At the HSE06-D3(BJ)//r2SCAN+rVV10 with a ωB97M-V cluster correction level, the etch step (*O)3SiF + HF(g) → (*O)2SiF2 + *OH (HF breaking the Si-O back bond, with a neighbouring group of the surface as the proton's relay) on non-crystalline SiO2 with free OH at an areal density of 1.4 nm⁻² (at the Si atom initially bonded to one F (1.58 Å) and three O (1.62, 1.64, 1.66 Å), 1.62 Å bond cleaved, 1.45 nm² surface cell) (remark: not checked against measurements; one patch of a glass that a learned potential made; one site of one small amorphous model; the surface is metastable, as it has a lower form) shows a pre-reaction adsorption energy (negative = favorable) of -0.38 eV and an E(product) − E(separated reactants) of -1.21 eV.

At the HSE06-D3(BJ)//r2SCAN+rVV10 level, the reaction SiH2Cl2(g) → SiHCl2* + H* (dissociative adsorption) at two neighbouring atoms of a step's edge (bare Si and bare Si) on H-covered Si(001)-(2×1) with unrebonded SB step edges, apart from the reacting sites (surface supercell of 4.73 nm²) (remark: not checked against measurements) shows an adsorption energy prior to reaction, negative for binding of -0.52 eV and an energy of the product relative to the separated reactants of -2.62 eV.

At the rev-vdW-DF2//r2SCAN+rVV10 level, the reaction Ge2H6(g) → GeH3* + GeH3* (dissociative adsorption) at the two atoms of one dimer (bare Si and bare Si) on otherwise H-covered Si(001)-2×1, with one As atom in the nearest like top site that isn't bonded to the site (no H on As, 2.36 nm² cell) (remark: not checked against measurements) shows an adsorption energy prior to reaction, negative for binding of -0.54 eV and an energy of the product relative to the separated reactants of -2.49 eV.

According to ωB97M-V//r2SCAN+rVV10, the etch step (*N)SiF3 + H2O(g) → *NH + SiF3(OH)(g) (H2O breaking the last Si-N back bond; once the site has reacted with 2 HF; the site also has a dative bond) on (0001) surface of β-Si3N4 with 6.0 NH2 nm⁻² and 6.0 NH nm⁻² (cell area 1.50 nm²) (remark: not checked against measurements; the reference surface relaxed to a lower form) has a pre-reaction adsorption energy, negative for a bound state of -0.53 eV, an E_rxn, isolated reactants to isolated products of -0.17 eV, a reaction energy from the separated reactants to the adsorbed products, before desorption of -0.99 eV and a desorption energy of the volatile product of 0.82 eV.

According to r2SCAN+rVV10, the reaction SiHCl3(g) → SiHCl2* + Cl* (dissociative adsorption) at the two atoms of one dimer (bare Ge and bare Ge) on H-passivated Si0.5Ge0.5(001)-2×1, except at the reaction site, pseudomorphic to Si with −2.0% in-plane strain (surface supercell of 2.36 nm²) (remark: not checked against measurements; one random arrangement of the alloy) has an adsorption energy prior to reaction, negative for binding of -0.44 eV and an energy of the product relative to the separated reactants of -1.62 eV.

At the rev-vdW-DF2//r2SCAN+rVV10 level, the etch step HF(g) → F (on 3 Co) + H (on 3 Co) (HF breaking its H-F bond) on uncovered Co(0001) surface (cell area 0.84 nm²) (remark: not checked against measurements) shows a pre-reaction adsorption energy, negative for a bound state of -0.15 eV and an E(product) − E(separated reactants) of -0.87 eV.

According to r2SCAN+rVV10, the reaction OH* + EtSH → SEt* + H2O (surface group's replacement) on hydroxylated α-Al2O3(0001), with 15.3 bridging OH per nm² (1.37 nm² cell) (remark: not checked against measurements) has an adsorption energy prior to reaction, negative for binding of -0.53 eV and an energy of reaction from isolated reactants to isolated products, at the best site identified of 1.22 eV.

According to rev-vdW-DF2//r2SCAN+rVV10, the ligand transfer F* + AlH(CH3)2 → H* + AlF(CH3)2, which hands H to a top Hf atom (originally bonded to 5 F and 1 O) on a-HfO2 surface, F surface density 6.7 nm⁻² (cell area 1.19 nm²) (remark: not checked against measurements; one patch of a glass that a learned potential made; the surface is metastable, as it has a lower form) has a pre-reaction adsorption energy, negative for a bound state of -1.72 eV, an E_rxn, isolated reactants to isolated products of 0.24 eV, a reaction energy from the separated reactants to the adsorbed products, before desorption of -1.15 eV and a desorption energy of the volatile product of 1.39 eV.